Task: estimate the transition-state theory on r²SCAN+rVV10 result for one Pd adatom at the triangular-microfaceted B step of the Ag(111) surface (remark: this method missed its lab check on barriers; only a scale, as the barrier is under 3 kT).
Answer: terrace hopping rate per path at 25 °C 3.7e+11 s⁻¹, terrace hopping rate per path at 100 °C 5.1e+11 s⁻¹, terrace hopping rate per path at 250 °C 7.5e+11 s⁻¹ and terrace hopping rate per path at 400 °C 9.2e+11 s⁻¹

Q: What does transition-state theory on r²SCAN+rVV10 with PBEsol's prefactor give for one Sb adatom at the triangular-microfaceted B step of the Ru(0001) surface (remark: this method missed its lab check on barriers; the slab's magnetism may be an artefact)?
A: The terrace hopping rate per path at 25 °C is 1.2e+08 s⁻¹, the terrace hopping rate per path at 100 °C is 8.2e+08 s⁻¹, the terrace hopping rate per path at 250 °C is 7.5e+09 s⁻¹ and the terrace hopping rate per path at 400 °C is 2.5e+10 s⁻¹.

Q: What does transition-state theory on RPBE with r²SCAN+rVV10's prefactor give for a single magnesium adatom at an A-type step, with its square microfacet, on Re(0001) (remark: the same calculation in r2SCAN+rVV10 missed its lab check on barriers; only a scale, as the barrier is under 3 kT)?
A: The terrace hopping rate per path at 25 °C is 1.7e+11 s⁻¹, the terrace hopping rate per path at 100 °C is 3e+11 s⁻¹, the terrace hopping rate per path at 250 °C is 5.6e+11 s⁻¹ and the terrace hopping rate per path at 400 °C is 7.9e+11 s⁻¹.

Task: estimate the transition-state theory on r²SCAN+rVV10 result for a single silver adatom at an A-type step, with its square microfacet, on Cu(111) (remark: this method missed its lab check on barriers; only a scale, as the barrier is under 3 kT).
Answer: terrace hopping rate per path at 25 °C 1.7e+11 s⁻¹, terrace hopping rate per path at 100 °C 2.5e+11 s⁻¹, terrace hopping rate per path at 250 °C 4e+11 s⁻¹ and terrace hopping rate per path at 400 °C 5.1e+11 s⁻¹

Q: What does transition-state theory on PBEsol give for one Sb adatom at the triangular-microfaceted B step of the Pd(111) surface (remark: the same calculation in r2SCAN+rVV10 missed its lab check on barriers; the program warned about an electronic state; only a scale, as the barrier is under 3 kT)?
A: The terrace hopping rate per path at 250 °C is 1.2e+11 s⁻¹ and the terrace hopping rate per path at 400 °C is 2.3e+11 s⁻¹.

Q: What does transition-state theory on RPBE with r²SCAN+rVV10's prefactor give for an isolated Pt adatom at a close-packed step of the Pt(100) surface (remark: the same calculation in r2SCAN+rVV10 missed its lab check on barriers)?
A: The terrace hopping rate per path at 25 °C is 0.00037 s⁻¹, the terrace hopping rate per path at 100 °C is 0.54 s⁻¹, the terrace hopping rate per path at 250 °C is 2200 s⁻¹ and the terrace hopping rate per path at 400 °C is 220000 s⁻¹.

Q: What does transition-state theory on r²SCAN+rVV10 give for a lone iridium adatom at a B step on Ir(111) whose edge has titanium in every second site (remark: this method missed its lab check on barriers; the adatom is metastable, as it's lower once it enters or rearranges the surface; the added element's arrangement is assumed)?
A: The terrace hopping rate per path at 25 °C is 840000 s⁻¹ and the terrace hopping rate per path at 100 °C is 1.7e+07 s⁻¹.

Q: What does transition-state theory on r²SCAN+rVV10 give for a single Mn adatom at an A step (with a square microfacet) of Os(0001) (remark: this method missed its lab check on barriers; only a scale, as the barrier is under 3 kT)?
A: The terrace hopping rate per path at 400 °C is 1.3e+11 s⁻¹.

Task: estimate the transition-state theory on r²SCAN+rVV10 result for a single Al adatom at an A-type step on Al(111) with Sb in every other edge site (remark: this method missed its lab check on barriers; the adatom is metastable, as it's lower once it enters or rearranges the surface; the added element's arrangement is assumed; only a scale, as the barrier is under 3 kT).
Answer: terrace hopping rate per path at 25 °C 5.7e+11 s⁻¹, terrace hopping rate per path at 100 °C 8.2e+11 s⁻¹, terrace hopping rate per path at 250 °C 1.2e+12 s⁻¹ and terrace hopping rate per path at 400 °C 1.6e+12 s⁻¹

Q: What does transition-state theory on PBEsol give for a single aluminum adatom at an A-type step, with its square microfacet, on Ti(0001) (remark: the same calculation in r2SCAN+rVV10 missed its lab check on barriers; only a scale, as the barrier is under 3 kT)?
A: The terrace hopping rate per path at 250 °C is 3.3e+11 s⁻¹ and the terrace hopping rate per path at 400 °C is 5.9e+11 s⁻¹.